Simulation summary

Electrons in TiGeO4 [P21/c] was studied in HSE06 + SOC, where its maximum power factor per unit relaxation time (PF/τ) for Seebeck magnitudes ≥ 100 μV/K at 300 K equals 5.3 ×10¹⁰ W/(m K² s). Within r2SCAN + SOC, holes in YBO2Se [Cmc21] is found to have a maximum power factor divided by relaxation time at 300 K of 6.8 ×10¹⁰ W/(m K² s), a maximum power factor divided by relaxation time at 600 K of 12 ×10¹⁰ W/(m K² s) and a maximum power factor divided by relaxation time at 900 K of 17 ×10¹⁰ W/(m K² s). Conduction-band electrons in In<sub>2</sub>CuAsS<sub>2</sub> [I-4m2, no. 119] was studied in HSE06 + SOC, where its maximum power factor divided by relaxation time at 300 K equals 1.2 ×10¹⁰ W/(m K² s), its maximum power factor divided by relaxation time at 600 K equals 3.1 ×10¹⁰ W/(m K² s) and its maximum power factor divided by relaxation time at 900 K equals 5.7 ×10¹⁰ W/(m K² s). Holes in the valence band of hafnium titanium nickel antimonide HfTi<sub>2</sub>Ni<sub>4</sub>Sb<sub>4</sub> [I-42m, no. 121] was studied in r2SCAN + SOC (remark: The undoped crystal's own electrons and holes change the coefficient by 10 μV/K or more up to 10¹⁸ per cm³ at 600 K and up to 10¹⁹ at 900 K, and the second set's often at heavier doping and lower temperature too. Those values, of which some even have their sign reversed, hang on the gap, and on giving electrons and holes the same relaxation time. HSE06 gives these bands a gap of 0.88 eV), where its maximum power factor divided by relaxation time at 300 K equals 34 ×10¹⁰ W/(m K² s), its maximum power factor divided by relaxation time at 600 K equals 58 ×10¹⁰ W/(m K² s) and its maximum power factor divided by relaxation time at 900 K equals 65 ×10¹⁰ W/(m K² s).